First-principles data

Y3TlZnAs4 (P-43m, no. 215) was studied in PET-OMat-S (machine-learned potential), where its Hill shear modulus equals 5.99 GPa, its Hill-averaged Young's modulus equals 17.03 GPa, its elastic stiffness constant C11 equals 52.21 GPa, its elastic stiffness constant C12 equals 28.83 GPa, its elastic stiffness constant C44 equals 3.69 GPa and its ω_max(Γ) of the simulation cell equals 202.0 cm-1.

Within DFT-r2SCAN, orthorhombic TiNiSi(0 0 1) (Pnma, no. 62) (7.0 Å film) is found to have a computed energy gap of 0.0 eV.

The (100) surface of TiNbO4 (I-4m2) (7.8 Å film) was studied in DFT-PBE, where its work function Φ equals 3.9 eV.

CuAu-type LiBi(1 1 0) (7.1 Å film) was studied in r2SCAN+D3(BJ) (remark: doubtful), where its work function Φ equals 4.4 eV.

RbLaCl4 (R-3m) was studied in PBE+D3(BJ), where its elastic stiffness constant C33 equals 29.97 GPa and its elastic stiffness constant C44 equals 13.17 GPa.

rutile zinc fluoride(1 1 0) (6.8 Å film) was studied in PBEsol+D3, where its electron affinity (EA) equals 4.6 eV.

A neutral W-on-Ta antisite in TaWO4 (Cmmm) (24-atom cell) was studied in DFT-r2SCAN, where its electronic density of states near the Fermi level (within about 0.4 eV) equals 0.302 states/eV per atom.

W3Mo2(1 0 0) (C2/m, no. 12) (7.0 Å film) was studied in DFT-PBEsol, where its mean nearest-neighbour (NN) spacing equals 2.618 Å, its slab thickness d between the centres of the outermost atoms equals 5.946 Å and its shortest interatomic distance d_min equals 2.581 Å.

A (001)-oriented film of ZrPt (about 8 Å thick) was studied in DFT (LDA), where its computed energy gap equals 0.0 eV.

Within rev-vdW-DF2, BaAl2Te4(1 0 0) (I422, no. 97) (8.5 Å film) is found to have an electron affinity (EA) of 3.5 eV.

Within PET-OMat-S (machine-learned potential), neutral interstitial copper (Cu_i) in TaMoSe3Te (P3m1, no. 156) (24-atom cell, from the pure elements) (remark: doubtful: it includes the strain energy of another functional's geometry) is found to have a formation energy E_f of 0.9 eV.

When bulk GeO2 (hexagonal, quartz type, P3121) is measured, the band gap is 6.6 eV. Within r2SCAN+SOC, the (0001) surface of α-quartz GeO2 (P3121) (13.3 Å film) is found to have a computed energy gap of 3.9 eV.